Calculated properties

- CaCd₂As₂(112̄0) slab (#164), film thickness 4.5 Å: PBE+D3 ionization energy 4.73 eV
- B₂S₂Te (#164): PBE+D3(BJ) volume 15.9 Å³/atom
- Hf3Ge3N8 (R3), C substituting for N (next to 3 Ge), 1 in 16: GGA-PBEsol (remark: doubtful: it includes the strain energy of another functional's geometry) substitution energy 2.20 eV
- ordered In₀.₅Ga₀.₅AlS₃ (#146): GGA-PBEsol formation energy -0.83 eV/atom
- Mg3Cu5 (Amm2), (010) surface, 12.0 Å film: GGA-PBEsol surface energy 1.49 J/m2
- InAl2GaAs3Sb (Cm), (010) surface, 10.4 Å film: GGA-PBEsol surface energy 0.64 J/m2
- Gd2O2Se (P-3m1), (11-20) surface, 5.8 Å film: GGA-PBEsol net magnetic moment 2.80 μB/atom
- GaAlO₃(112̄0) slab (#161), film thickness 4.9 Å: LDA ionization energy 7.09 eV